Calculated properties

Compound & Symmetry & Case & Functional & Remark & Result \\
\hline
MnZn$_{3}$S$_{4}$ & Pm$\bar{3}$m & - & PET-OMat-S (machine-learned potential) & - & volume 16.8 Å³ per atom \\
Na2LiRh3O6 & C2/m & (010) surface, 14.1 Å film & revPBE & doubtful: the gap is so narrow that the bands may be crossed or inverted & computed band gap 0.03 eV \\
InScAl2O6 & P21/c & (010) surface, 5.1 Å film & PBE0 & - & computed smallest direct gap 4.508 eV \\
TaMo2S5Se & Cm & - & PBE+D3(BJ) & - & mean spacing of the layers 5.927 Å \\
δ-AuSn & - & neutral vacant tin site (VSn), 32-atom supercell, Sn-rich conditions & PET-OMat-S (machine-learned potential) & - & formation energy 0.99 eV \\
CdHg3Zn2Te6 & P3m1 & neutral Te vacancy (site 6 of 6), 36-atom cell, from the pure elements & AM05 & doubtful: it includes the strain energy of another functional's geometry & formation energy 1.60 eV \\
ordered Hf$_{0.5}$Zr$_{0.5}$O$_{2}$ & P2$_{1}$ & - & HSE06@PBE & - & computed smallest direct gap 6.191 eV \\
CaMnSi & P4/nmm & (100) surface, 9.7 Å film & DFT-PBEsol & - & computed band gap 0.00 eV \\